First-principles data

As measured, TlI (Cmcm) has a band gap of 2.79 eV. We ran HSE06 on thallium(I) iodide (space group P63/mmc) and found that its calculated minimum direct band gap is 2.21 eV.
When Y2Au2In (space group P4/mbm) is calculated with r2SCAN, the modulus of rigidity is 35 GPa and the elastic modulus is 92 GPa.
We ran r2SCAN on Gd2LuAlS6 (space group P21/c) and found that its magnetic moment is 0.00 μB/atom.
We ran r2SCAN+U+rVV10 on Ca2Mn2AsCl5 (space group R-3m) and found that its ΔHf is -1.93 eV/atom.